Calculated properties

Calculations on the reaction SiMe3(NMe2) → SiMe3* + NMe2* (SiMe3(NMe2) = (dimethylamino)trimethylsilane) on bare (100) face of copper (1.01 nm² cell, gas at 10 Pa) with transition-state theory on optB88-vdW//r2SCAN+rVV10 (remark: r2SCAN+rVV10 missed its lab check on sticking probabilities; a lower path may exist; the product can fall back, so it assumes a further step that takes 1 s; with estimated vibrations) yield a log10 of the net turnover frequency in s⁻¹ at 150 °C, neglecting competing reactions of -11.9, a log10 of the net turnover frequency in s⁻¹ at 250 °C, neglecting competing reactions of -10.5, a log10 of the net turnover frequency in s⁻¹ at 350 °C, neglecting competing reactions of -11.1 and a log10 of the net turnover frequency in s⁻¹ at 450 °C, neglecting competing reactions of -11.6.